First-principles data

Formula	Space group	Functional	Remark	Result
Cu4AuAl	C2/m	r2SCAN	-	elastic constant (C46) -27.4 GPa
Bi2Te3	C2/m	r²SCAN+rVV10	elastically unstable	elastic constant (C11) 41.4 GPa; elastic constant (C12) 12.1 GPa; elastic constant (C13) 14.7 GPa; elastic constant (C22) 71.0 GPa; elastic constant (C23) 19.4 GPa; elastic constant (C33) 25.5 GPa
monoclinic MgZnS2	Cm	r2SCAN	-	elastic constant (C44) 23.7 GPa; elastic constant (C55) 28.3 GPa; elastic constant (C66) 23.4 GPa; elastic constant (C15) 6.3 GPa; elastic constant (C25) -3.5 GPa; elastic constant (C35) -2.1 GPa
orthorhombic Y2In3Ga3	Pmmm	r2SCAN	-	elastic constant (C44) 30.8 GPa; elastic constant (C55) 31.1 GPa; elastic constant (C66) 34.6 GPa
C12H32N2O20P4Sn6	P-1	r²SCAN+rVV10	-	elastic constant (C45) 4.2 GPa; elastic constant (C46) 6.3 GPa; elastic constant (C56) 0.2 GPa
LaPtAu2	C2/c	r2SCAN	elastically unstable	elastic constant (C11) 144 GPa; elastic constant (C12) 81.5 GPa; elastic constant (C13) 106 GPa; elastic constant (C22) 157 GPa; elastic constant (C23) 87.9 GPa; elastic constant (C33) 159 GPa
AgCu5F12	P-1	r2SCAN	-	elastic constant (C24) -0.4 GPa; elastic constant (C25) -3.4 GPa; elastic constant (C26) -0.3 GPa; elastic constant (C34) 1.1 GPa; elastic constant (C35) -11.6 GPa; elastic constant (C36) -5.6 GPa
tetragonal BiCrHfO6	P42nm	r²SCAN+U	-	elastic constant (C11) 242 GPa; elastic constant (C12) 169 GPa; elastic constant (C13) 139 GPa; elastic constant (C33) 399 GPa; elastic constant (C44) 94.9 GPa; elastic constant (C66) 196 GPa
triclinic Y4Cu7O16	P-1	r2SCAN	-	elastic constant (C24) -5.3 GPa; elastic constant (C25) -7.1 GPa; elastic constant (C26) 31.1 GPa; elastic constant (C34) -15.6 GPa; elastic constant (C35) -2.6 GPa; elastic constant (C36) -7.9 GPa
Y3Rh4P4	Immm	r2SCAN	-	elastic constant (C11) 243 GPa; elastic constant (C12) 130 GPa; elastic constant (C13) 108 GPa; elastic constant (C22) 266 GPa; elastic constant (C23) 77.4 GPa; elastic constant (C33) 296 GPa
triclinic Rb2AgPS4	P-1	r²SCAN+rVV10	-	elastic constant (C45) 1.3 GPa; elastic constant (C46) -1.6 GPa; elastic constant (C56) 0.4 GPa
CaLaPd5Ge2	P4/mmm	r2SCAN	-	elastic constant (C11) 138 GPa; elastic constant (C12) 78.7 GPa; elastic constant (C13) 91.7 GPa; elastic constant (C33) 152 GPa; elastic constant (C44) 46.9 GPa; elastic constant (C66) 26.1 GPa
monoclinic C12H10Br2CdN4S2	C2/c	r²SCAN+rVV10	-	elastic constant (C44) 5.2 GPa; elastic constant (C55) 3.8 GPa; elastic constant (C66) 6.1 GPa; elastic constant (C15) -0.4 GPa; elastic constant (C25) -2.6 GPa; elastic constant (C35) 0.1 GPa
monoclinic K2CeYSe4	P2/m	r²SCAN+rVV10	-	elastic constant (C44) 26.2 GPa; elastic constant (C55) 25.9 GPa; elastic constant (C66) 29.2 GPa; elastic constant (C15) -9.5 GPa; elastic constant (C25) 9.7 GPa; elastic constant (C35) -0.1 GPa
hexagonal PdSn6Bi2	P-62m	r²SCAN+rVV10	elastically unstable	elastic constant (C11) 66.7 GPa; elastic constant (C12) 71.5 GPa; elastic constant (C13) 40.7 GPa; elastic constant (C33) 77.8 GPa; elastic constant (C44) 10.0 GPa
rhombohedral Sn3TeS8	R-3m	r²SCAN+rVV10	-	elastic constant (C11) 119 GPa; elastic constant (C12) 36.1 GPa; elastic constant (C13) 11.3 GPa; elastic constant (C33) 28.8 GPa; elastic constant (C44) 8.8 GPa; elastic constant (C14) 3.4 GPa